DFT results

## NbN/AlN/GaN structure at −2.4% strain with an 8-monolayer-thick barrier and In in channel monolayer 4
PBE results
remark: planes in order from the GaN
sheet carrier concentration: 21.5 10¹²/cm²
averaged barrier height φ_avg: 1.84 eV
minimum intralayer buckling δ_min of the nitride planes: 0.61 Å
two-dimensional electron gas (2DEG) depth: 8.18 Å
subband energy separation: 1.19 eV

## TiN contact on −1.5%-strained GaN with a 10 ML AlN interlayer and In in channel plane 2
PBE results
remark: planes in order from the GaN
sheet carrier concentration: 23.2 10¹²/cm²
averaged barrier height φ_avg: 1.87 eV
minimum intralayer buckling δ_min of the nitride planes: 0.60 Å
two-dimensional electron gas (2DEG) depth: 3.78 Å
subband energy separation: 0.971 eV

## −2%-strained GaN channel containing indium in plane 3, under an 11 ML aluminum nitride barrier capped with TiC
LDA results
remark: planes in order from the GaN
sheet carrier concentration: 12.3 10¹²/cm²
averaged barrier height φ_avg: 2.49 eV
minimum intralayer buckling δ_min of the nitride planes: 0.58 Å
two-dimensional electron gas (2DEG) depth: 5.64 Å
subband energy separation: 1.15 eV

## NbC/AlN/GaN structure under +0% strain with a 13-monolayer AlN barrier and In in channel plane 5
LDA results
remark: planes in order from the GaN
sheet carrier concentration: 26.7 10¹²/cm²
minimum intralayer buckling δ_min of the nitride planes: 0.54 Å
two-dimensional electron gas (2DEG) depth: 9.35 Å

## HfN on nitride planes Al·Al·Ga·Al·Al·Ga·Al·Al·Ga·Al on GaN at −2% strain, Al in channel plane 6
PBE results
remark: planes in order from the GaN
sheet carrier concentration: 14.7 10¹²/cm²
averaged barrier height φ_avg: 0.899 eV
minimum intralayer buckling δ_min of the nitride planes: 0.61 Å
two-dimensional electron gas (2DEG) depth: 16.7 Å
subband energy separation: 0.213 eV

## −2%-strained GaN channel containing indium in plane 2, under an 11 ML aluminum nitride barrier capped with TaC
LDA results
remark: planes in order from the GaN
sheet carrier concentration: 18.1 10¹²/cm²
minimum intralayer buckling δ_min of the nitride planes: 0.58 Å
two-dimensional electron gas (2DEG) depth: 3.48 Å
subband energy separation: 1.05 eV